Task: estimate the DFT (r2SCAN) result for tetragonal FeV2B2 in P4/mbm.
Answer: bulk resistivity times mean free path along the axis where the product is largest 19.2 ×10⁻¹⁶ Ω m²